[DFT (PBE)] cubic Ag4 Mg1 Sc3 (Im-3m, cubic): polycrystalline shear modulus in the Voigt-Reuss-Hill approximation = 28.11 GPa, Hill-averaged Young's modulus = 75.00 GPa, highest Γ-point phonon frequency of the simulation cell = 212.4 1/cm, ΔH_mix relative to ScAg (Pm-3m) and MgAg (Pm-3m) = 22.48 meV atom⁻¹, Hill-averaged Poisson ratio = 0.334, isotropic aggregate V_P = 4.287 km s⁻¹
[DFT (PBEsol)] cubic N1 Ti3 Zn3 (Fd-3m, cubic): cell parameter a = 11.34 angstrom
[r2SCAN+D3(BJ)] monoclinic Pt2 S1 Se3 (Cm, monoclinic): mean interlayer spacing ⟨d⟩ = 5.220 angstrom
[PET-OMAD-S (machine-learned potential)] monoclinic Cd2 Hg1 Mg2 S1 Se4 (Pm, monoclinic): polycrystalline shear modulus in the Voigt-Reuss-Hill approximation = 13.79 GPa, Hill-averaged Young's modulus = 37.90 GPa, highest Γ-point phonon frequency of the simulation cell = 337.9 1/cm, ΔH_mix relative to Cd4HgSSe4 (R3m) and Mg4HgSSe4 (R3m) = 0.967 meV atom⁻¹, Hill-averaged Poisson ratio = 0.374, isotropic aggregate V_P = 3.666 km s⁻¹
[r2SCAN meta-GGA] trigonal Mg1 O3 Zn2 (P3m1, trigonal), N_O center (site 3 of 6), dopant: N, 16.7%: net μ_spin per cell = 1 Bohr magnetons, maximum local spin moment = 0.737 Bohr magnetons
[DFT-LDA] cubic Ag3 Au1 Cd4 Sb4 (P-43m, cubic) (remark: doubtful): DOS within ~0.4 eV of E_F = 0.345 states/eV per atom
[r2SCAN meta-GGA] monoclinic Cd2 Hg1 Mg2 Se2 Te3 (C2, monoclinic): mean interatomic distance between tellurium and its 4 nearest neighbouring atoms = 2.810 angstrom, mean interatomic distance between selenium and its 4 nearest neighbouring atoms = 2.659 angstrom
[revPBE] Zn3SSe2 (Cmc21), (100) surface, 5.9 Å film (remark: doubtful: it includes the strain energy of another functional's geometry): γ_surf = 0.3 J m-2
[DFT (PBEsol)] monoclinic O3 Sn2 Zn1 (C2/m, monoclinic), (100) face, 13.3 Å thick: γ_surf = 0.5 J m-2
[PET-OMat-S (machine-learned potential)] NaLiCl2 (P4/mmm): bulk elastic modulus = 27 GPa
[DFT (PBE)] Cu3Au-type PtNi3, (111) face, 6.2 Å thick (remark: doubtful: it includes the strain energy of another functional's geometry): γ_surf = 1.7 J m-2
[DFT (PBE)] Zn4PbGe3O8, sheet (remark: doubtful): conduction band minimum below the vacuum level = 2.8 eV
[SevenNet-0 (machine-learned potential)] Hf2TiSi3C6 (P31m): volume = 12 A^3/atom
[r2SCAN meta-GGA] trigonal Si2 V1 (P3_112, trigonal), As_Si center, 1 out of 18: ΔE_sub = 0.6 eV
[DFT-LDA] monoclinic Au1 In1 Sn1 (C2/m, monoclinic), (001) face, 11.6 Å thick (remark: doubtful: it includes the strain energy of another functional's geometry): γ_surf = 0.5 J m-2
[AM05] wurtzite GaAs: computed E_gap = 0.4 eV [measured: GaAs (F-43m): band gap = 1.42 eV (300 K, bulk)]
[r2SCAN meta-GGA] orthorhombic Al1 La1 O3 (Imma, orthorhombic): computed largest E_g near the Fermi energy = 4.241 eV, computed E_gap (HOMO-LUMO) = 4.241 eV [measured: Al1 La1 O3 (perovskite): band gap = 5.6 eV (d-state bandgap)]
[DFT (PBEsol)] Ga1 In1 Se2, Zn_In center in a sheet, 1 out of 8 (remark: doubtful: the moment doesn't fit the electron count, so bands are partly filled on this k-mesh): net μ_spin per cell = 0.501 Bohr magnetons, maximum local spin moment = 0.035 Bohr magnetons
[r2SCAN meta-GGA] monoclinic Ge1 Ni1 Pt1 Si1 (P2_1, monoclinic), (100) face, 4.9 Å thick: DOS within ~0.2 eV of E_F = 0.349 states/eV per atom
[SevenNet-l3i5+D3(BJ) (machine-learned potential)] corundum-type In2O3 (R-3c, rhombohedral), (0001) face, 7.3 Å thick: γ_surf = 1.2 J m-2
[PET-MAD-S 1.6 (machine-learned potential)] monoclinic Ag1 Al1 S1 Se1 (Cc, monoclinic), (010) face, 12.5 Å thick: γ_surf = 0.5 J m-2
[DFT-LDA] rhombohedral C2 Zr3 (R3m, rhombohedral), Si_C center (site 1 of 2), dopant: Si, 25% (remark: doubtful: the average over energy may be far from the value at the Fermi level itself, and can even change the other way): DOS within ~0.4 eV of E_F = 0.627 states/eV per atom
[HSE06 hybrid DFT] rhombohedral As4 Ga5 P1 (R3m, rhombohedral), (11-20) face, 8.1 Å thick: IP = 5.5 eV
[DFT-LDA] tetragonal Cd1 Hg3 Se4 (P-42m, tetragonal), Mg_Hg center (site 2 of 2), (001)-oriented, in-plane biaxial strain of -0.5%, 1 of 12 sites doped (remark: doubtful: it includes the strain energy of another functional's geometry): ΔE_sub = -2.0 eV